reaction Cu(acac)2(g) + CH3CH2OH(g) → Cu(s) + 2 Hacac(g) + CH3CHO(g), Hacac: acetylacetone (enol), acac: acetylacetonate / rev-vdW-DF2 (remark: this method missed its lab check, putting depositions too far uphill) / electronic energy of reaction: -0.39 eV / reaction free energy ΔG(T = 200 °C, pi = 1 bar for each gas): -1.34 eV / reaction free energy ΔG(T = 300 °C, pi = 1 bar for each gas): -1.50 eV / reaction free energy ΔG(T = 400 °C, pi = 1 bar for each gas): -1.67 eV
formation of solid molybdenum from MoCl5(g) and 5/4 SiH4(g) with release of 5/4 SiCl4(g) and 5/2 H2(g) / r²SCAN+rVV10//rev-vdW-DF2 (remark: this method missed its lab check, putting depositions too far uphill) / electronic energy of reaction: -3.38 eV / reaction free energy ΔG(T = 200 °C, pi = 1 bar for each gas): -4.05 eV / reaction free energy ΔG(T = 300 °C, pi = 1 bar for each gas): -4.17 eV / reaction free energy ΔG(T = 400 °C, pi = 1 bar for each gas): -4.30 eV